Simulation summary

DFT-r2SCAN predicts that InAs (indium(III) arsenide) (F-43m) (under uniaxial tension along [221], all other stress components relaxed) has an elastic strain energy per atom under a tensile strain of 1% of 0.7 meV/atom, an elastic strain energy per atom under a tensile strain of 2.5% of 4.6 meV/atom, an elastic strain energy per atom under a tensile strain of 5% of 18.0 meV/atom, an elastic strain energy per atom under a tensile strain of 7.5% of 39.0 meV/atom, an elastic strain energy per atom under a tensile strain of 10% of 66.5 meV/atom and an elastic strain energy per atom under a tensile strain of 12.5% of 99.1 meV/atom.
DFT-r2SCAN predicts that TaN (tantalum mononitride) (P-62m) (ε phase, uniaxial tension along [2-1-10], other stresses relaxed) has an elastic strain energy per atom under a tensile strain of 1% of 1.6 meV/atom, an elastic strain energy per atom under a tensile strain of 2.5% of 9.9 meV/atom, an elastic strain energy per atom under a tensile strain of 5% of 38.5 meV/atom, an elastic strain energy per atom under a tensile strain of 7.5% of 83.8 meV/atom, an elastic strain energy per atom under a tensile strain of 10% of 143.8 meV/atom and an elastic strain energy per atom under a tensile strain of 12.5% of 216.4 meV/atom.